First-principles data

When molybdenum monophosphide (space group P-6m2) is calculated with r2SCAN, the lowest q = 0 optical phonon frequency ν_opt (minus sign if imaginary) is 398.9 cm⁻¹.